When one N2 molecule in amorphous SiOCN (hydrogen content 11 at.%, cell composition Si40O40N18C10H14) (at one cell's bottleneck, in a ring of 10 Si, 2 C, 2 N and 6 O atoms, centred 2.19 Å from the nearest atom of the undisturbed glass, closest contact N to H 2.31 Å) is calculated with PBE0-D3(BJ) on r²SCAN+rVV10 geometries (remark: not checked against measurements; the glass is a bond-switching model; for the intact gas, which may also react with the glass), the percolation barrier for permeation through the glass, measured from the free gas is 0.83 eV and the bottleneck energy of the easiest diffusion path through the glass, relative to the most stable site is 1.15 eV.
When one Ne atom in organosilicate glass (SiCOH) with two methyl groups to three Si (modelled as Si27C18O45H54) (at one cell's bottleneck, centred 2.07 Å from the nearest atom of the undisturbed glass, closest contact Ne to H 2.48 Å) is calculated with PBE0-D3(BJ) on r²SCAN+rVV10 geometries (remark: not checked against measurements; the glass is a bond-switching model), the percolation barrier for permeation through the glass, measured from the free gas is 0.03 eV and the bottleneck energy of the easiest diffusion path through the glass, relative to the most stable site is 0.07 eV.
When one HCl molecule in borophosphosilicate glass with a 3:2:14 molar ratio of boron to phosphorus to silicon (model composition Si28B6P4O75) (at the bottleneck in one periodic cell, closest contact 1.97 Å between H of the gas and O of the glass, opening centred 1.49 Å from the nearest atom of the undisturbed structure) is calculated with rev-vdW-DF2 on r²SCAN+rVV10 geometries (remark: not checked against measurements; the glass is a bond-switching model; for the intact gas, which may also react with the glass; the gas reacts beyond the saddle), the percolation barrier for permeation through the glass, measured from the free gas is 1.77 eV and the bottleneck energy of the easiest diffusion path through the glass, relative to the most stable site is 2.27 eV.
When one Ar atom in hydrogenated amorphous silicon carbon nitride (SiCN:H) with 21 at.% H (model composition Si46N32C26H28) (at the bottleneck window of one cell, a ring made up of 11 Si, 5 C and 6 N, centered 1.69 Å from the nearest atom of the guest-free glass, shortest contact r(Ar···H) = 2.24 Å) is calculated with r²SCAN+rVV10 (remark: not checked against measurements; the glass is a bond-switching model), the percolation barrier for permeation through the glass, measured from the free gas is 0.82 eV, the bottleneck energy of the easiest diffusion path through the glass, relative to the most stable site is 1.00 eV and the ZPE correction to the permeation barrier is 0.02 eV.
We ran r²SCAN+rVV10 on one H2O molecule in organosilicate glass (SiCOH) with 25% of its bridges as Si-CH2-Si (Si32C16O48H32 model) (remark: not checked against measurements; the glass is a bond-switching model) and found that its median activation energy of permeability for 5 model cells (peak of the lowest-barrier path across the glass, gas-phase reference) is 0.00 eV, its ZPE-corrected permeation barrier (highest point on the lowest-barrier path through the glass, relative to the free gas, median of 5 cells) is 0.09 eV, its migration barrier from the lowest-energy site to the highest saddle point on the most favorable path through the glass, median across 5 simulation cells is 0.53 eV and its zero-point-corrected migration barrier (maximum along the most favorable pathway through the glass, referenced to the deepest site, median of 5 simulation cells) is 0.53 eV.
We ran r²SCAN+rVV10 on one He atom in SiO2 in the amorphous state (single-cell bottleneck in a ring containing 9 silicon and 9 oxygen atoms, center-to-nearest-atom distance 2.63 Å in the pristine glass, closest approach 2.66 Å between He and O) (remark: not checked against measurements; a learned potential made the glass) and found that its percolation barrier for permeation through the glass, measured from the free gas is 0.01 eV, its bottleneck energy of the easiest diffusion path through the glass, relative to the most stable site is 0.05 eV and its ZPE correction to the permeation barrier is 0.02 eV.
We ran r²SCAN+rVV10 on one Xe atom in organosilicate glass (SiCOH) with one methyl group to each Si (modelled as Si22C22O33H66) (at one cell's bottleneck, centred 0.87 Å from the nearest atom of the undisturbed glass, closest contact Xe to H 2.90 Å) (remark: not checked against measurements; the glass is a bond-switching model; a lower path may be missing) and found that its percolation barrier for permeation through the glass, measured from the free gas is 0.44 eV, its bottleneck energy of the easiest diffusion path through the glass, relative to the most stable site is 0.72 eV and its ZPE correction to the permeation barrier is 0.01 eV.
When one Ne atom in SiO2 (amorphous, Si:OH = 6:1, model formula Si36O75H6) (single-cell bottleneck in a ring containing 12 silicon and 12 oxygen atoms, center-to-nearest-atom distance 2.45 Å in the pristine glass, closest approach 2.58 Å between Ne and O) is calculated with r²SCAN+rVV10 (remark: not checked against measurements; the glass is a bond-switching model), the percolation barrier for permeation through the glass, measured from the free gas is 0.02 eV, the bottleneck energy of the easiest diffusion path through the glass, relative to the most stable site is 0.17 eV and the ZPE correction to the permeation barrier is 0.02 eV.
When one H2O molecule in InGaZnO4 in the amorphous state is calculated with r²SCAN+rVV10 (remark: not checked against measurements; a learned potential made the glass; for the intact gas, which may also react with the glass; may be too low, as a cell with no path isn't counted; in some cells the gas reacts beyond the saddle), the barrier to permeation (highest point of the easiest path through the glass, relative to the free gas, median from one cell) is 2.53 eV, the barrier to permeation with zero-point energy (highest point of the easiest path through the glass, relative to the free gas, median from one cell) is 2.62 eV, the barrier to diffusion (highest point of the easiest path through the glass, relative to the lowest site, median from one cell) is 2.99 eV and the barrier to diffusion with zero-point energy (highest point of the easiest path through the glass, relative to the lowest site, median from one cell) is 2.99 eV.
We ran r²SCAN+rVV10 on one H2 molecule in organosilicate glass (SiCOH) with CH3/Si = 1/3 (Si30C10O55H30 model) (at the limiting aperture of a single model cell, centered 2.01 Å from the closest atom of the undeformed glass, with a nearest contact of 2.19 Å from diffusant H to network H) (remark: not checked against measurements; the glass is a bond-switching model) and found that its percolation barrier for permeation through the glass, measured from the free gas is 0.03 eV, its bottleneck energy of the easiest diffusion path through the glass, relative to the most stable site is 0.14 eV and its ZPE correction to the permeation barrier is 0.06 eV.
We ran PBE0-D3(BJ) on r²SCAN+rVV10 geometries on one He atom in amorphous Ta2O5 (at one cell's bottleneck, in a ring of 6 Ta and 6 O atoms, centred 1.83 Å from the nearest atom of the undisturbed glass, closest contact He to O 2.04 Å) (remark: not checked against measurements; a learned potential made the glass) and found that its percolation barrier for permeation through the glass, measured from the free gas is 0.97 eV and its bottleneck energy of the easiest diffusion path through the glass, relative to the most stable site is 1.04 eV.
We ran PBE0-D3(BJ) on r²SCAN+rVV10 geometries on one Ar atom in HfSiO4 in the amorphous state (remark: not checked against measurements; a learned potential made the glass; in some cells the top is approximate, as no saddle converged) and found that its median activation energy of permeability for 5 model cells (peak of the lowest-barrier path across the glass, gas-phase reference) is 2.11 eV and its migration barrier from the lowest-energy site to the highest saddle point on the most favorable path through the glass, median across 5 simulation cells is 2.02 eV.
We ran PBE0-D3(BJ) on r²SCAN+rVV10 geometries on one Ne atom in Si2N2O in the amorphous state (at one cell's limiting aperture, a ring window of 5 Si, 4 N and 1 O atoms, centered 1.85 Å from the closest atom of the undeformed glass, nearest contact Ne–O 2.19 Å) (remark: not checked against measurements; a learned potential made the glass) and found that its percolation barrier for permeation through the glass, measured from the free gas is 2.33 eV and its bottleneck energy of the easiest diffusion path through the glass, relative to the most stable site is 2.35 eV.
When one NH3 molecule in fluorosilicate glass (SiOF) with 7% F (modelled as Si36F8O68) (at one cell's bottleneck, centred 2.37 Å from the nearest atom of the undisturbed glass, closest contact H to F 1.89 Å) is calculated with rev-vdW-DF2 on r²SCAN+rVV10 geometries (remark: not checked against measurements; the glass is a bond-switching model), the percolation barrier for permeation through the glass, measured from the free gas is 0.09 eV and the bottleneck energy of the easiest diffusion path through the glass, relative to the most stable site is 0.69 eV.
When one Ne atom in a-Si:H with 10 at.% H (H12Si108 model) (site: one cell's bottleneck, ring: 8 Si, center to nearest atom of undisturbed glass: 1.15 Å, shortest contact: Ne–H 2.02 Å) is calculated with PBE0-D3(BJ) on r²SCAN+rVV10 geometries (remark: not checked against measurements; a learned potential made the glass; the top is approximate, as no saddle converged), the percolation barrier for permeation through the glass, measured from the free gas is 2.25 eV and the bottleneck energy of the easiest diffusion path through the glass, relative to the most stable site is 2.33 eV.
We ran rev-vdW-DF2 on r²SCAN+rVV10 geometries on one HCl molecule in hydrogenated amorphous silicon carbon nitride (SiCN:H) with 39 at.% H (model composition Si36N22C28H54) (at the limiting aperture of a single model cell, centered 1.8 Å from the closest atom of the undeformed glass, with a nearest contact of 1.83 Å from diffusant H to network H) (remark: not checked against measurements; the glass is a bond-switching model; for the intact gas, which may also react with the glass; what the saddle joins is unconfirmed; the top is approximate, as no saddle converged) and found that its percolation barrier for permeation through the glass, measured from the free gas is 0.08 eV and its bottleneck energy of the easiest diffusion path through the glass, relative to the most stable site is 0.56 eV.
When one Xe atom in amorphous sp²-BN is calculated with PBE0-D3(BJ) on r²SCAN+rVV10 geometries (remark: not checked against measurements; the glass is a bond-switching model), the median activation energy of permeability for 5 model cells (peak of the lowest-barrier path across the glass, gas-phase reference) is 4.28 eV and the migration barrier from the lowest-energy site to the highest saddle point on the most favorable path through the glass, median across 5 simulation cells is 4.43 eV.
We ran r²SCAN on r²SCAN+rVV10 geometries on one He atom in Al2O3 in the amorphous state (single-cell bottleneck in a ring containing 4 aluminum and 4 oxygen atoms, center-to-nearest-atom distance 1.91 Å in the pristine glass, closest approach 2.05 Å between He and O) (remark: not checked against measurements; a learned potential made the glass) and found that its percolation barrier for permeation through the glass, measured from the free gas is 1.60 eV and its bottleneck energy of the easiest diffusion path through the glass, relative to the most stable site is 1.39 eV.
When one CO molecule in amorphous silicon oxycarbide with 9% C and no H (modelled as Si42C10O64) (at one cell's bottleneck, in a ring of 6 Si, 1 C and 5 O atoms, centred 1.78 Å from the nearest atom of the undisturbed glass, closest contact C to O 2.30 Å) is calculated with r²SCAN+rVV10 (remark: not checked against measurements; the glass is a bond-switching model; for the intact gas, which may also react with the glass), the percolation barrier for permeation through the glass, measured from the free gas is 2.50 eV, the bottleneck energy of the easiest diffusion path through the glass, relative to the most stable site is 2.85 eV and the ZPE correction to the permeation barrier is 0.07 eV.
We ran rev-vdW-DF2 on r²SCAN+rVV10 geometries on one Kr atom in amorphous SiN:H containing 20 at.% hydrogen (modeled as Si44N62H26) (diffusion bottleneck in one simulation cell, ring of 7 Si + 7 N, center 1.71 Å from the nearest unperturbed host atom, closest contact d(Kr–H) = 2.42 Å) (remark: not checked against measurements; the glass is a bond-switching model; bonds of the glass change) and found that its percolation barrier for permeation through the glass, measured from the free gas is 4.06 eV and its bottleneck energy of the easiest diffusion path through the glass, relative to the most stable site is 3.23 eV.
When one N2 molecule in Si4O5N2 in the amorphous state (in the bottleneck ring (6 Si, 1 N, 5 O) of one supercell, centered 1.98 Å from the nearest atom of the undistorted network, nearest contact 2.49 Å (N···O)) is calculated with r²SCAN+rVV10 (remark: not checked against measurements; a learned potential made the glass), the percolation barrier for permeation through the glass, measured from the free gas is 1.71 eV, the bottleneck energy of the easiest diffusion path through the glass, relative to the most stable site is 1.99 eV and the ZPE correction to the permeation barrier is 0.07 eV.
We ran r²SCAN on r²SCAN+rVV10 geometries on one NO molecule in a-SiC:H with 42 at.% H (modeled as Si40C44H60) (diffusion bottleneck in one simulation cell, ring of 9 Si + 9 C, center 1.74 Å from the nearest unperturbed host atom, closest contact d(O–H) = 1.89 Å) (remark: not checked against measurements; the glass is a bond-switching model; the search can miss sites where the gas takes an electron or reacts; for the intact gas, which may also react with the glass; the gas is partly an ion, which semilocal DFT favours; the barrier is only a lower bound for its path; a lower path may be missing) and found that its percolation barrier for permeation through the glass, measured from the free gas is 1.54 eV and its bottleneck energy of the easiest diffusion path through the glass, relative to the most stable site is 1.51 eV.
When one He atom in Nb2O5 in the amorphous state is calculated with PBE0-D3(BJ) on r²SCAN+rVV10 geometries (remark: not checked against measurements; a learned potential made the glass), the median activation energy of permeability for 5 model cells (peak of the lowest-barrier path across the glass, gas-phase reference) is 0.53 eV and the migration barrier from the lowest-energy site to the highest saddle point on the most favorable path through the glass, median across 5 simulation cells is 0.56 eV.
When one He atom in AlN in the amorphous state (at the bottleneck of one cell, in a ring of 4 Al and 4 N atoms, centered 1.69 Å from the nearest atom of the unperturbed glass, shortest contact He–Al 1.82 Å) is calculated with rev-vdW-DF2 on r²SCAN+rVV10 geometries (remark: not checked against measurements; a learned potential made the glass), the percolation barrier for permeation through the glass, measured from the free gas is 2.28 eV and the bottleneck energy of the easiest diffusion path through the glass, relative to the most stable site is 1.65 eV.